{"formula": "lead niobium nitride Pb₂NbN₃", "sg": "C2/c, no. 15", "xc": "PET-MAD-S 1.6 (machine-learned potential)", "E_f [eV per atom]": -0.23}
{"formula": "chromium platinum boride Cr₂PtB₂", "sg": "Immm, no. 71", "xc": "MACE-MPA-0 (machine-learned potential)", "remark": "not the ground state", "E_f [eV per atom]": -0.21}
{"formula": "AgCuHgHfS₄", "sg": "I-4, no. 82", "xc": "PET-OMAD-S (machine-learned potential)", "E_f [eV per atom]": -0.61}
{"formula": "Ta-Mo-Co-Cu compound Ta₃MoCo₂Cu₂", "sg": "P4mm, no. 99", "xc": "OFR2", "remark": "doubtful: it includes the strain energy of another functional's geometry", "E_f [eV per atom]": 0.06}